Computed values

Formula, Space group, Theory, Remark, Hole effective mass (harmonic mean over directions) [m₀]
ordered Rb0.5Li0.5HCl2, I422, r²SCAN, doubtful, 1.366
Pb2SrS3, Immm, LDA, -, 0.222
RbCsS, R-3m, mBEEF, doubtful, 3.208
Ba4AsSe2F, P2/m, r²SCAN, -, 0.495
TlCdInBr6, P312, r²SCAN, -, 0.760
TaGaO4, Cmmm, revTPSS, -, 1.727
Mg4Sb2O, I4/mmm, MS-PBEl, -, 0.331
Cd2Hg2SnS5, Imm2, PBEsol, doubtful: the gap is so narrow that the bands may be inverted, 1.925